[PET-MAD-S 1.6 (machine-learned potential)] WCu5 (P6_322), at 3 GPa: volume = 12.1 Å³/atom
[PBEsol] Co2Pt3PdSi3 (Amm2), +2.25% uniaxial strain along [100], other dimensions held: net magnetization = 0.23 μ_B/atom
[LDA] strontiofluorite (SrF2), +2% biaxial strain in the (110) plane, other dimensions held: energy difference ΔE with respect to the unstrained lattice = 6.134 meV/atom, direction-averaged in-plane stress σ_ip (positive for tension) = 3.552 GPa
[LDA] CuSbPCl (P3m1): volume = 19.7 Å³/atom
[PBE] HfZrTiN3 (Imm2): density of states within about 0.2 eV of the Fermi energy = 0.397 states/eV per atom
[PBEsol] BAs, two-dimensional crystal: calculated lowest direct band-gap energy E_dir = 0.745 eV
[PBEsol] Mn2MgB2 (Cmmm): volume = 9.7 Å³/atom
[PBEsol] Ag6SbAsO8 (P23): formation energy from the elements = -0.53 eV/atom
[Stillinger-Weber (force field)] Cd6S2SeTe3 (Cm), +2% biaxial strain in the (001) plane, other dimensions held: energy difference ΔE with respect to the unstrained lattice = 8.252 meV/atom, direction-averaged in-plane stress σ_ip (positive for tension) = 2.163 GPa
[PBEsol] cubic Li3Bi (Fm-3m): volume = 18.3 Å³/atom
[MACE-MPA-0 (machine-learned potential)] PtPd2IrSi4 (Pm): volume = 14.9 Å³/atom
[PBEsol] NiAs-type CrTe, -3% biaxial strain in the (0001) plane: cell length a = 3.908 Å, lattice constant c = 6.076 Å, crystallographic density D_x = 7.423 g/cm^3, ⟨d_NN⟩ = 2.720 Å, shortest bond length from Cr to its first coordination sphere = 2.720 Å, largest Cr–ligand distance in the first coordination shell = 3.038 Å; vs measured: unstrained CrTe (NiAs type, P63/mmc): a = 3.99, c = 6.22 Å